Computed values

Within r²SCAN on HSE06 geometries, Re(Ga) in Ga1 N1 (charge +3, spin 1/2, about Cs symmetry, nucleus: Re with 4 N at 1.86 to 1.88 Å, part of the defect and with the most spin) (remark: transition-metal guests' couplings missed their lab check; the orbital term is left out, and may be large) is found to have an anisotropic ¹⁸⁷Re hyperfine constant b (A∥ = a + 2b) of -170 MHz.